Computed values

Formula, Space group, Case, Functional, Remark, Result
Ta3NbW8, P3m1, "point defect V_W^× (site 2 of 8), 36-atom cell, μi = μi(pure element)", rev-vdW-DF2, doubtful: it includes the strain energy of another functional's geometry, formation enthalpy 4.66 eV
Cd2Ge2PAs3, C2, -, DFT-PBEsol, -, mean bond length at the As site for 4-fold coordination 2.536 Å
Rb2NaRhCl6, P-3m1, "(10-10) surface, 18.0 Å film", mBEEF, -, electron affinity χ 3.42 eV
2H-WTe2, P63/mmc, "sheet, 1 layer", DFT-r2SCAN, -, electron affinity χ 3.69 eV
bismuth telluride (Bi2Te3), -, "point defect V_Bi^× (5-fold site) in a sheet, 30-site supercell", DFT-PBEsol, -, cell spin magnetic moment 1 μB; largest atomic spin magnetic moment 0.264 μB
CdHg3Se4, I-42m, "point defect In_Cd, 1 of 4 replaced", DFT (LDA), doubtful: it includes the strain energy of another functional's geometry, substitutional energy 0.15 eV
SrCu2SiS4, I-42m, "(100) surface, 12.3 Å slab", DFT-r2SCAN, -, electron affinity χ 3.11 eV
Ti2IrO5, C2/m, "(001) surface, 9.7 Å slab", DFT-r2SCAN, -, magnetic moment 0.12 μB/atom
SbTeCl, P3m1, "freestanding sheet, N = 2 layers", LDA+SOC, -, harmonic average of the effective mass of holes over crystal directions 1.097 mₑ
MgCdZn2O4, Cmmm, "point defect N_O (next to 2 Cd, 2 Mg and 2 Zn), 1 of 16 replaced", DFT-r2SCAN, -, substitutional energy 5.14 eV
α-lithium nitride, -, "point defect S_N, 1 of 8 replaced", WC, doubtful: it includes the strain energy of another functional's geometry, substitutional energy -1.31 eV
HfCuSn, P31m, "point defect Au_Cu, 1 of 9 replaced", DFT-r2SCAN, -, electronic density of states near the Fermi level (within about 0.4 eV) 0.418 states/eV per atom
Sr2PbO4-type cadmium stannate, -, "point defect Al_i^×, 28-site supercell", DFT-HSE06, -, calculated largest spacing between adjacent energy levels near the Fermi level 0.814 eV; calculated HOMO-LUMO gap 0.000 eV
L12 Ni3Fe, Pm-3m, "Ge substituting for Fe, 1 in 8", DFT (LDA), -, electronic density of states near the Fermi level (within about 0.4 eV) 0.974 states/eV per atom; spin polarization around the Fermi energy -51.99 %; cell spin magnetic moment 32.47 μB; largest atomic spin magnetic moment 2.763 μB
GaAl5N6, Amm2, -, DFT-PBEsol, -, calculated largest spacing between adjacent energy levels near the Fermi level 2.767 eV; calculated HOMO-LUMO gap 2.767 eV
Sc8Si3Te4Se, R-3m, -, DFT-HSE06, -, electronic density of states near the Fermi level (within about 0.4 eV) 0.268 states/eV per atom
InAl4N2P3, R3m, "(11-20) surface, 5.5 Å slab", HSE12s+SOC, -, calculated smallest direct gap 1.471 eV
HfAgZn, P-62m, "(10-10) surface, 6.7 Å slab", MACE-MPA-0 (machine-learned potential), -, γ_surf 1.45 J m⁻²
Hf3Pt2Se10, C2/m, -, PET-MAD-S 1.6+D3(BJ) (machine-learned potential), -, average volume per atom 23.9 Å³/atom
Ga2Al5As7, R3m, "point defect V_As^× (site 2 of 7), 42-atom cell, μi = μi(pure element)", AM05, doubtful: it includes the strain energy of another functional's geometry, formation enthalpy 3.23 eV
Si4Sn3Ge, P-43m, -, PET-OMat-S (machine-learned potential), -, bulk modulus 56 GPa
NbW2Mo2S10, Cm, "sheet, 1 layer", rVV10, -, workfunction 5.93 eV
YCo2Si2, I4/mmm, "point defect Co_Si^×, 25-site supercell", DFT-r2SCAN, -, electronic density of states near the Fermi level (within about 0.4 eV) 0.574 states/eV per atom
HfSn2SiO8, Immm, "neutral Li interstitial, 24-atom cell, from the pure elements", DFT-r2SCAN, -, formation enthalpy 3.14 eV
Zn4Sn3SiP8, C2, -, M06-SX, -, calculated band gap 2.06 eV
PtNi3, R-3m, -, r²SCAN+rVV10, -, average volume per atom 11.8 Å³/atom
β-Ti3Au, -, "point defect Fe_Ti, 1 of 24 replaced", DFT-PBEsol, -, substitutional energy 0.35 eV
SrTiSi2O7, Cmcm, "point defect In_Ti, 1 of 4 replaced", DFT-r2SCAN, doubtful: the cell isn't fully relaxed, cell spin magnetic moment 1 μB; largest atomic spin magnetic moment 0.871 μB
MgYAlGe2, P3m1, "(11-20) surface, 8.5 Å slab", DFT-PBEsol, -, electron affinity χ 3.74 eV
MgPd14In, P4/mmm, "point defect In_Pd^× (site 4 of 5), 32-site supercell", rev-vdW-DF2, -, electronic density of states near the Fermi level (within about 0.4 eV) 1.100 states/eV per atom
Rb2NaNbOF5, I4mm, "neutral F vacancy (2-fold site), 30-atom cell", DFT-r2SCAN, "doubtful: the average over energy may be far from the value at the Fermi level itself, and can even change the other way", electronic density of states near the Fermi level (within about 0.4 eV) 0.302 states/eV per atom
cubic scandium fluoride, -, -, DFT-PBEsol, -, calculated band gap 6.21 eV